DFT results

According to r²SCAN with HSE06 band edges, Er on Tb's site in Tb3ONSe2 in C2/m (site 4i at 0.39 0 0.06) has a unpaired electrons outside 4f shells (charge +1) of 1 and a unpaired electrons outside 4f shells (charge 0) of 0.00.
At the r²SCAN+rVV10 with HSE06 band edges level, Se on B's site in Tl3BSe3 in P21/m shows a transition level above valence band (+1/-1) of 0.42 eV and a transition level below conduction band (+1/-1) of 0.81 eV.
At the r²SCAN with HSE06 band edges level, Li on Mg's site in MgCdO2 in Cm (site 2a at 0 0 0) shows a transition level above valence band (0/-1) of 0.88 eV and a transition level below conduction band (0/-1) of 1.54 eV.
According to HSE06, the (001) surface of MgCdS2 in P-4m2 (ending in half a plane of Cd over S and Mg, from the bulk band edges) has an electron affinity of 3.39 eV.
At the r²SCAN with HSE06 band edges level, the point defect Tm$_\text{Cd}$ in tetragonal copper cadmium germanium selenide (in the growth regime where the defect forms most readily) shows a formation energy with Fermi level in mid gap of 1.20 eV.
At the r²SCAN with HSE06 band edges level, the point defect Va$_\text{O}$ in RbNbO$_3$ (rubidium niobate) in No. 99 (Wyckoff position 2c at (0.5, 0, 0.6), growth conditions giving the defect its lowest formation energy) (remark: further charges may be stable) shows a formation energy with Fermi level at valence band top (charge +2) of -4.35 eV and a formation energy with Fermi level at valence band top (charge +1) of -1.53 eV.
At the r²SCAN with HSE06 band edges level, the point defect La$_\text{Sr}$ in matlockite-type strontium chlorofluoride shows a unpaired electrons (charge +1) of 0.00 and a unpaired electrons (charge 0) of 1.
At the r²SCAN level, the point defect Ge$_\text{Al}$ in corundum (aluminum oxide) shows a transition level above valence band (+1/-1) of 4.81 eV.
At the r²SCAN with HSE06 band edges level, O vacancy in Hf2ON2 in P1 (site 1a at 0.52 0.99 0.7, in the growth that favours it most) (remark: further charges may be stable) shows a formation energy with Fermi level in mid gap of 1.43 eV.
At the r²SCAN level, the (001) surface of Li2Nd2Ge3 in Cmcm (ending in LiGe over Nd2Ge) shows a work function of 3.61 eV.
According to HSE06, Rb vacancy in RbH2PO3 in P21/c (site 4e at 0.4 0.24 0.49) (remark: further charges may be stable) has a transition level above valence band (0/-1) of 1.13 eV and a transition level below conduction band (0/-1) of 6.97 eV.
At the r²SCAN with HSE06 band edges level, Al on Hf's site in Hf2(CN2)N2 in P-3m1 shows a unpaired electrons (charge +1) of 0.00, a unpaired electrons (charge 0) of 1 and a unpaired electrons (charge -1) of 0.00.
At the r²SCAN level, an IrTbGe$_2$(001) slab in No. 71 (top layer 2 Tb, then 2 Ge and, on the other side, top layer 2 Ge, then 2 Ir) shows a mean surface energy of 1.36 J/m² and a mean tensile surface stress averaged over directions of -0.1 N/m.
At the HSE06 level, the point defect As$_\text{Se}$ in chalcopyrite silver aluminium selenide shows a transition level above valence band (+1/0) of 0.01 eV, a transition level below conduction band (+1/0) of 2.30 eV, a transition level above valence band (0/-1) of 1.12 eV and a transition level below conduction band (0/-1) of 1.19 eV.
According to r²SCAN with HSE06 band edges, the point defect H$_\text{i}$ in BaGe$_4$O$_9$ (barium tetragermanate) in No. 150 (in the growth regime where the defect forms most readily) (remark: The perfect crystal gains by a distortion that a defect or a carrier set off in another calculation, so it is probably unstable at 0 K, and these numbers are for the undistorted form) has a formation energy with Fermi level in mid gap of 0.23 eV.
According to r²SCAN, a BeLiAs(100) slab in No. 129 (top layer BeLiAs, then BeLiAs) has a surface energy of 0.64 J/m².
According to PBE0, C on B's site next to a vacancy of N in BN in F-43m (remark: C_B–v_N can rearrange into a lower defect; v_N can rearrange into a lower defect) has a binding energy (positive if they attract) (C_B(+1) + v_N(+1) → C_B–v_N(+2)) of -0.09 eV, a binding energy (positive if they attract) (C_B(+1) + v_N(0) → C_B–v_N(+1)) of 2.02 eV and a binding energy (positive if they attract) (C_B(+1) + v_N(-1) → C_B–v_N(0)) of 2.97 eV.
At the HSE06 level, the (100) facet of Sr$_2$Ta$_2$O$_7$ (strontium pyrotantalate) in No. 63 (top layer Sr$_2$Ta$_2$O$_7$, then Sr$_2$Ta$_2$O$_7$, from the bulk band edges) shows an electron affinity of 1.72 eV.
At the HSE06 level, the point defect S$_\text{O}$ in WLi$_4$O$_5$ in No. 2 (Wyckoff 2i, at 0.17 0.81 0.57 in direct coordinates) shows a transition level above valence band (+4/0) of 2.18 eV and a transition level below conduction band (+4/0) of 2.88 eV.
At the r²SCAN+rVV10 level, a C$_{26}$H$_{36}$Cd$_2$N$_2$S$_6$($\bar{1}$11) slab in No. 2 (top layer H (out of HS), then H, C (out of CH), a half-occupied layer of H, H (out of CH), H$_2$S, C, S (out of HS) and CdNH$_2$) shows a tensile surface stress averaged over directions of 0.0 N/m.
At the r²SCAN with HSE06 band edges level, O vacancy in anorthite (CaAl2Si2O8) in P-1 (site 2i at 0.01 0.07 0.33, in the growth that favours it most) (remark: further charges may be stable) shows a formation energy with Fermi level in mid gap of 1.19 eV.
At the r²SCAN level, a Cu$_2$Se$_3$(100) slab in No. 43 (top layer Cu, then Se) shows a work function of 4.91 eV.
According to r²SCAN, the (011) surface of monoclinic CuNb2O6 in P21/c (ending in O over O, Nb, O, NbO, 2 O, O and Nb) has an outer atoms move out from slab middle (O) of 0.16 Å.
According to HSE06, the point defect Ni$_\text{Al}$ in AlAgSeS in No. 9 has a transition level above valence band (0/-1) of 0.59 eV and a transition level below conduction band (0/-1) of 2.09 eV.
At the r²SCAN level, a GaInO$_3$(0001) slab in No. 148 (top layer Ga, then 3 O, from the bulk band edges) shows an electron affinity of 4.63 eV.
According to HSE06, Ca on Zr's site next to Nb on Zr's site in monoclinic ZrO2 in P21/c (remark: the host may rearrange around Ca_Zr–Nb_Zr(+1); the host may rearrange around Ca_Zr(0)) has a binding energy (positive if they attract) (Ca_Zr(0) + Nb_Zr(+1) → Ca_Zr–Nb_Zr(+1)) of 0.20 eV.
At the HSE06 level, the point defect Cl$_\text{O}$ in Li$_2$O$_2$ (lithium peroxide) in No. 12 shows a transition level above valence band (+1/0) of 1.28 eV, a transition level below conduction band (+1/0) of 3.62 eV, a transition level above valence band (0/-1) of 2.61 eV and a transition level below conduction band (0/-1) of 2.30 eV.
According to r²SCAN, the neutral point defect Va$_\text{Ca}$ in Bi$_2$Ca$_4$O$_9$ in No. 165 (Wyckoff position 4d (1/3, 2/3, 0.31), Ca-rich conditions) has a formation energy of 9.82 eV.
According to r²SCAN, the (001) surface of RhIr3 in I4/mmm (ending in 2 Ir over RhIr) has a work function of 5.63 eV.
At the HSE06 level, the Hf$_\text{Y}$-N$_\text{O}$ associate in cubic yttria shows a net spin moment (charge +3) of 1 μB, a net spin moment (charge +1) of 1 μB, a net spin moment (charge 0) of 0 μB and a net spin moment (charge -1) of 1 μB.
According to r²SCAN, a BeCN$_2$(110) slab in No. 122 (top layer N, then BeC, from the bulk band edges) has an ionization energy of 7.08 eV.
At the r²SCAN level, a L21 InAg$_2$La(111) slab (top layer Ag, then In) shows a work function of 3.89 eV.